| Formula | Space group | Case | Theory | Result | lab value |
|---|---|---|---|---|---|
| beta1-ThK2F6 | - | - | hybrid DFT (HSE06) | lattice parameter a 6.624 Å; c 3.829 Å | a = 6.565, c = 3.815 Å (β1, hexagonal) |
| rhombohedral NbTi3C2N2 | R3m, No. 160 | Si(C) defect (next to 6 Ti), site fraction 1/8 | DFT (r2SCAN) | lattice parameter a 3.094 Å; c 30.32 Å; average bond length at the dopant site (6 nearest neighbors) 2.329 Å; relative change in volume per atom 3.423 % | - |